DFT results

Q: What does r²SCAN give for NiCuZn2 in Pmmn?
A: The nearest neighbours (Cu–Zn) is 2.50 Å and the nearest neighbours (Ni–Zn) is 2.53 Å.

Q: What does r²SCAN+rVV10 give for tetragonal Bi₂CdSr in I4/mmm?
A: The nearest neighbours (Cd–Bi) is 3.03 Å, the nearest neighbours (Bi–Bi) is 3.26 Å and the nearest neighbours (Sr–Bi) is 3.47 Å.

Task: estimate the r²SCAN result for tetragonal Pt₁₂NbTi₃ in P4/mmm.
Answer: nearest neighbours (Ti–Pt) 2.75 Å, nearest neighbours (Nb–Pt) 2.78 Å and nearest neighbours (Pt–Pt) 2.78 Å

Task: estimate the r²SCAN result for orthorhombic Ga₈Yb₃ in Immm.
Answer: nearest neighbours (Ga–Ga) 2.43 Å and nearest neighbours (Yb–Ga) 3.15 Å

Q: What does r²SCAN+rVV10 give for orthorhombic Bi₂RhLa₅ in Pnma?
A: The nearest neighbours (La–Rh) is 2.83 Å and the nearest neighbours (La–Bi) is 3.34 Å.

Q: What does r²SCAN+U give for NaBaCrF6 in P312?
A: The nearest neighbours (Cr–F) is 1.92 Å, the nearest neighbours (Na–F) is 2.25 Å and the nearest neighbours (Ba–F) is 2.61 Å.

Q: What does r²SCAN give for Rb2GdDyO4 in P-3m1?
A: The nearest neighbours (Dy–O) is 2.32 Å, the nearest neighbours (Gd–O) is 2.34 Å and the nearest neighbours (Rb–O) is 2.92 Å.

Task: estimate the r²SCAN result for cubic PdP₂ (palladium diphosphide) in Pa-3.
Answer: nearest neighbours (P–P) 2.17 Å and nearest neighbours (Pd–P) 2.41 Å

Task: estimate the r²SCAN+rVV10 result for C3H14F2N2O13S2U2 in P21.
Answer: nearest neighbours (H–O) 0.97 Å, nearest neighbours (N–H) 1.02 Å, nearest neighbours (H–C) 1.09 Å, nearest neighbours (O–S) 1.46 Å, nearest neighbours (U–O) 1.76 Å and nearest neighbours (H–F) 2.12 Å

Q: What does r²SCAN give for monoclinic CuBiF₅ in C2/c?
A: The nearest neighbours (Cu–F) is 1.87 Å and the nearest neighbours (Bi–F) is 2.22 Å.

Task: estimate the r²SCAN result for MgRhSn in F-43m.
Answer: nearest neighbours (Mg–Rh) 2.69 Å and nearest neighbours (Rh–Sn) 2.69 Å

Task: estimate the r²SCAN+rVV10 result for cubic CuFr₂AsBr₆ in Fm-3m.
Answer: nearest neighbours (Cu–Br) 2.64 Å, nearest neighbours (As–Br) 2.69 Å and nearest neighbours (Fr–Br) 3.77 Å

Task: estimate the r²SCAN result for LiMg3(PO4)(P2O7) in Pnma.
Answer: nearest neighbours (P–O) 1.51 Å, nearest neighbours (Li–O) 1.87 Å and nearest neighbours (Mg–O) 1.96 Å

Task: estimate the r²SCAN+rVV10 result for triclinic Li₂N₈H₂₄Te₂ in P-1.
Answer: nearest neighbours (N–H) 1.02 Å, nearest neighbours (Li–N) 2.05 Å and nearest neighbours (Te–Te) 2.78 Å

Task: estimate the r²SCAN+U result for LiAc4Ti3O12 in P-1.
Answer: nearest neighbours (Ti–O) 1.92 Å, nearest neighbours (Li–O) 2.09 Å and nearest neighbours (Ac–O) 2.52 Å

Task: estimate the r²SCAN+rVV10 result for InI2F in Immm.
Answer: nearest neighbours (In–F) 2.13 Å and nearest neighbours (In–I) 2.88 Å